Calculated properties

Crystal; Symmetry; Method; Result
Rb2Au2UTe4; C2/m, No. 12; r²SCAN+rVV10; "mean Rb Bader volume 28.9 Å3; mean Au Bader volume 28.8 Å3; mean U Bader volume 21.9 Å3; mean Te Bader volume 42.4 Å3"
Mg2WB6; P6/mmm; DFT-r2SCAN; "electric field gradient (EFG) Vzz at boron nuclei 1.04 ×10²¹ V/m²; B-site field-gradient asymmetry parameter 0.24; magnitude of the B quadrupole coupling constant 1.02 MHz; position of the highest-frequency peak in the boron NQR spectrum 0.514 MHz"
Mg2Zn5Ga4; Immm; DFT-r2SCAN; "magnitude of the Ga quadrupole coupling constant 3.45 MHz; position of the highest-frequency peak in the gallium NQR spectrum 1.78 MHz"
Cu2AuGe; Pnma; DFT-r2SCAN; "electric field gradient (EFG) Vzz at germanium nuclei -5.84 ×10²¹ V/m²; Ge-site field-gradient asymmetry parameter 0.71; magnitude of the Ge quadrupole coupling constant 27.7 MHz; position of the highest-frequency peak in the germanium NQR spectrum 4.42 MHz"
Y2CTe; R3m, No. 160; DFT-r2SCAN; DOS at EF with SOC 0.07 per eV per atom
Ag3Sc3AlS8; R-3m, No. 166; DFT-r2SCAN; computed bandgap energy 0.0 eV
Sr3GaRhO6; R-3c, No. 167; DFT-r2SCAN; "magnitude of the O quadrupole coupling constant 3.97 MHz; position of the highest-frequency peak in the oxygen NQR spectrum 1.09 MHz"
CaNi5In; R-3m, No. 166; DFT-r2SCAN; "d ln M/d ln V 2.13; bulk modulus (K) 128 GPa"
CaMg2Au2In2; R-3m, No. 166; DFT-r2SCAN; "real permittivity ε′ at 633 nm -7.1; imaginary part of the dielectric function at 633 nm 8.7"
CdZn4Se5; P3m1; DFT-r2SCAN; volume per atom 24 Å³ per atom
langbeinite-type Tl2Mg2Mo3O12; -; DFT-r2SCAN; "electric field gradient (EFG) Vzz at molybdenum nuclei 3.91 ×10²¹ V/m²; Mo-site field-gradient asymmetry parameter 0.46; magnitude of the Mo quadrupole coupling constant 2.08 MHz; position of the highest-frequency peak in the molybdenum NQR spectrum 0.602 MHz"
AlGeBr5; Cc; r²SCAN+rVV10; formation energy per atom -0.9 eV per atom
SrAu2InGa; I-4m2; DFT-r2SCAN; "unscreened free-electron (Drude) plasma energy 5.94 eV; minimum unscreened plasma energy over polarizations 5.01 eV; lowest volume plasmon energy Ep 10.51 eV; Q_LSP (−ε′/ε″) at 633 nm 0.87; solar absorptance of an opaque sample 30 %; light transmittance τv of a 10 nm layer 32 %"
Zr6IrAu; I4/mmm; DFT-r2SCAN; "real permittivity ε′ at 633 nm -8.6; imaginary part of the dielectric function at 633 nm 26"
SrCuGa; P213, No. 198; DFT-r2SCAN; "real permittivity ε′ at 633 nm -5.4; imaginary part of the dielectric function at 633 nm 19"
BiMg2MnO6; R3, No. 146; r²SCAN+U shifted to the HSE06 gap; "n⊥c (λ = 589 nm) 2.91; refractive index along the c axis at 589 nm 3.00"